r²SCAN+U gives Na₂BaFeV₂O₈ (space group P-3m1, #164) a formation energy of -2.47 eV per atom.
r2SCAN gives Cs2CoO3 (space group C2/m) a formation energy of -1.44 eV per atom.
HSE06 gives Hf₂GeO₆ (space group I4₁/a, #88) a formation energy of -2.98 eV per atom.
r²SCAN+rVV10 gives Ca₃Fe₂O₄Br₂ (space group I4/mmm, #139) a formation energy of -2.32 eV per atom.
r2SCAN predicts that CaFeCo₂B₂ (space group Cmmm, #65) has a formation energy of -0.17 eV per atom.
r2SCAN predicts that ZrSnB₂ (space group P3m1, #156) has a formation energy of -0.65 eV per atom.
r2SCAN predicts that CsCuF5 (space group C2/m) has a formation energy of -1.89 eV per atom.
r²SCAN+rVV10 gives Rb₃MnBr₅ (space group Cmcm, #63) a formation energy of -1.69 eV per atom.